Computed values

r²SCAN run on CuMg2ScS4 (P4/mmm, #123) finished: formation energy = -1.46 eV per atom
r2SCAN+U run on NaCrF4 (P21/c, #14) finished: formation energy = -3.06 eV per atom
r²SCAN run on RuPdSb6 (C2/m, #12) finished: formation energy = -0.28 eV per atom
r²SCAN run on Li5AlS4 (P21/m, #11) finished: formation energy = -1.49 eV per atom
r2SCAN+rVV10 run on LuHfNbO6 (P-1, #2) finished: formation energy = -3.54 eV per atom
r²SCAN run on Lu3YAl4O12 (Pm) finished: formation energy = -3.62 eV per atom
r²SCAN run on KCo2Se2 (I4/mmm, #139) finished: formation energy = -0.60 eV per atom
r2SCAN+U run on GdFeO3-type YVO3 finished: formation energy = -3.29 eV per atom
r2SCAN+D4 run on CuCl2 (cupric chloride) (Pnnm, #58) finished: formation energy = -0.77 eV per atom; vs experiment: CuCl2 (C2/m): formation enthalpy = -220.1 kJ/mol, or -0.7604 eV/atom (298 K)
r2SCAN+rVV10 run on Ag3Au2In5Se10 (P1) finished: formation energy = -0.44 eV per atom
r²SCAN run on Ca3Al6(BO3)8 (R3, #146) finished: formation energy = -2.93 eV per atom
PBE run on HgAsO3 (P-31m, #162) finished: formation energy = -0.93 eV per atom
r²SCAN run on Mn2CoGe2 (C2/m, #12) finished: formation energy = -0.18 eV per atom
r2SCAN+U+rVV10 run on Rb2NiCoCl6 (P4/mmm, #123) finished: formation energy = -1.54 eV per atom
rev-vdW-DF2 run on Cs2Se (caesium selenide) (P63/mmc, #194) finished: formation energy = -1.12 eV per atom
r2SCAN+U run on Th3As4 (I-43d) finished: formation energy = -1.55 eV per atom
PBE run on La3UGe8 (P-4m2, #115) finished: formation energy = -0.51 eV per atom
r²SCAN run on BaSrFe2O6 (P63mc, #186) finished: formation energy = -2.23 eV per atom
r2SCAN+rVV10 run on Y6PdI10 (P-1, #2) finished: formation energy = -1.43 eV per atom
r²SCAN run on Co6Pt2H (P-3m1, #164) finished: formation energy = -0.07 eV per atom
PBE run on SrMgSiSe4 (I-4, #82) finished: formation energy = -1.14 eV per atom
r2SCAN+U run on TiF3 (titanium(III) fluoride) (Pm, #6) finished: formation energy = -3.49 eV per atom; vs experiment: TiF3 (R-3c): formation enthalpy = -1436.2 kJ/mol (298 K)
HSE06 run on Cs3Cu3As2 (R-3m, #166) finished: formation energy = -0.37 eV per atom
r2SCAN+rVV10 run on BaZr2N3I (P4/nmm, #129) finished: formation energy = -1.73 eV per atom
r²SCAN run on rhombohedral aluminium carbide finished: formation energy = -0.22 eV per atom; vs experiment: formation enthalpy = -50 kcal/mol
r²SCAN run on CuSnTa2Se4 (R3m, #160) finished: formation energy = -0.60 eV per atom
r²SCAN run on CsMnFe2Se4 (P2, #3) finished: formation energy = -0.84 eV per atom
PBE run on Sr4As2O (I4/mmm, #139) finished: formation energy = -1.61 eV per atom
r²SCAN run on CsLi3(N3)4 (C2/m, #12) finished: formation energy = -0.10 eV per atom
r2SCAN+U run on Li2FeF4 (Pbam, #55) finished: formation energy = -2.88 eV per atom
r2SCAN+U run on Ni9O8F2 (C2/m, #12) finished: formation energy = -1.33 eV per atom
r2SCAN+rVV10 run on KGdPdO3 (C2/m, #12) finished: formation energy = -2.21 eV per atom